Computed values

| formula | space group | method | optical absorption per unit volume of a small spherical particle in water between 400 and 700 nm [μm²/μm³] | optical absorption per unit volume of a small spherical particle in water between 700 and 1350 nm [μm²/μm³] |
|---|---|---|---|---|
| Pd₃IrCa₂Ge₄ | P4̄m2, No. 115 | DFT (r2SCAN) | 28 | 4.8 |